1. c-CeO2(111) (fluorite, Fm-3m, free-standing slab, 6 cation layers), 1 Zr_Ce in a bare 1×2 cell of 102 Å², dopants in the innermost layers: PBEsol on r2SCAN+rVV10 geometries (remark: not checked against measurements) solution energy (taking up monoclinic ZrO2 and giving off fluorite CeO2) 0.590 eV per Zr, magnitude of the doping-induced change in the vacuum-level step 0.00 eV